DFT results

Q: What does transition-state theory on HSE06-D3(BJ)//r²SCAN+rVV10 give for the reaction GeCl2(g) + H* → GeHCl2* (insertion in a surface bond) at a surface Si atom on H/Si(001)-(2×1) surface (2.36 nm² surface cell) (remark: not checked against measurements)?
A: The log10 of the barrier-crossing rate in s⁻¹ per vacant site from the gas phase at 400 °C and 1 Torr is -2.4, the log10 of the barrier-crossing rate in s⁻¹ per vacant site from the gas phase at 600 °C and 1 Torr is -1.5, the log10 of the barrier-crossing rate in s⁻¹ per vacant site from the gas phase at 800 °C and 1 Torr is -0.9, the log10 of the barrier-crossing rate in s⁻¹ per vacant site from the gas phase at 1000 °C and 1 Torr is -0.4, the base-10 logarithm of the forward reaction rate constant (s⁻¹) from the adsorbed complex at 400 °C is 3.8 and the base-10 logarithm of the forward reaction rate constant (s⁻¹) from the adsorbed complex at 600 °C is 5.8.

Q: What does transition-state theory on HSE06-D3(BJ)//r²SCAN+rVV10 with a CCSD(T) cluster correction give for the reaction O-H* + SiH2I2 → O-SiHI2* + H2 (first ligand exchange) on OH-terminated amorphous SiO₂ (4.1 OH nm⁻²) (1.45 nm² surface cell) (remark: r2SCAN+rVV10 missed its lab check on barriers; a lower path may exist; one patch of a glass that a learned potential made)?
A: The log10 of the barrier-crossing rate in s⁻¹ per vacant site from the gas phase at 100 °C and 1 Torr is -9.9, the log10 of the barrier-crossing rate in s⁻¹ per vacant site from the gas phase at 200 °C and 1 Torr is -7.9, the log10 of the barrier-crossing rate in s⁻¹ per vacant site from the gas phase at 300 °C and 1 Torr is -6.6, the log10 of the barrier-crossing rate in s⁻¹ per vacant site from the gas phase at 400 °C and 1 Torr is -5.7, the base-10 logarithm of the forward reaction rate constant (s⁻¹) from the adsorbed complex at 100 °C is -9.3 and the base-10 logarithm of the forward reaction rate constant (s⁻¹) from the adsorbed complex at 200 °C is -5.0.

Q: What does transition-state theory on HSE06-D3(BJ)//r²SCAN+rVV10 give for the reaction GeH4(g) + H* → GeH3* + H2(g) (exchange with a surface group; the molecule's Ge atom gives one of its own H atoms to the leaving group, and takes the surface's) at a surface Si atom on H-terminated Si(001)-(2×1) with one subsurface Ge atom directly below the reaction site (surface cell area 2.36 nm²) (remark: not checked against measurements; a lower path may exist)?
A: The log10 r (r in s⁻¹ per free site), from the gas phase at 1 Torr and 400 °C is -9.2, the log10 r (r in s⁻¹ per free site), from the gas phase at 1 Torr and 600 °C is -5.9, the log10 r (r in s⁻¹ per free site), from the gas phase at 1 Torr and 800 °C is -3.8, the log10 r (r in s⁻¹ per free site), from the gas phase at 1 Torr and 1000 °C is -2.3, the log10 of the surface reaction rate constant in s⁻¹, starting from the adsorbed state, at 400 °C is -2.1 and the log10 of the surface reaction rate constant in s⁻¹, starting from the adsorbed state, at 600 °C is 1.5.